Ba2 Hf1 O6 Pt1 (P6_3/mmc, #194); DFT (r2SCAN); theoretical bandgap: 2.7 eV
CaPtOF2 (P-3m1); DFT (r2SCAN); theoretical bandgap: 0.0 eV
In1 N5 Y4 (I4/m, #87); DFT (PBEsol); theoretical bandgap: 1.0 eV
F1 Mo1 O5 V1 (P1, #1); hybrid DFT (HSE06); theoretical bandgap: 2.5 eV
Ba1 In1 Li1 P2 (Pmc2_1, #26); HSEsol; theoretical bandgap: 1.2 eV
NaSbO3 (I41); DD-RSH-CAM with spin-orbit coupling; theoretical bandgap: 6.7 eV [measured: NaSbO3 (ilmenite, R-3): band gap = 3.6 eV]
Ra2 Sb2 Te3 (R-3m, #166); HSE06 with spin-orbit coupling; theoretical bandgap: 0.5 eV
AgGeIO6 (P312); hybrid DFT (HSE06); theoretical bandgap: 1.7 eV
F1 Li1 Mn1 Mo1 O4 (Cc, #9); r2SCAN+U; theoretical bandgap: 2.7 eV
Cd3 Se1 Te2 (Imm2, #44); hybrid DFT (HSE06); theoretical bandgap: 1.4 eV
Ga1 O8 Ta1 Ti2 (P2_1/m, #11); r2SCANh; theoretical bandgap: 3.3 eV
ordered Cd0.25Zn0.75SiAs2 (P-4, #81); hybrid DFT (HSE06); theoretical bandgap: 1.8 eV
Bi2 Hg1 Sn1 (R-3m, #166); hybrid DFT (HSE06); theoretical bandgap: 0.0 eV
SnSiO4 (Cmcm); r2SCAN+rVV10; theoretical bandgap: 2.6 eV
In2 Se5 Si1 (Cmc2_1, #36); r2SCAN+rVV10; theoretical bandgap: 1.5 eV
F27 Ge4 N1 O2 Sc4 (Pm, #6), start: HSE06; GW (G0W0 from HSE06); theoretical bandgap: 5.4 eV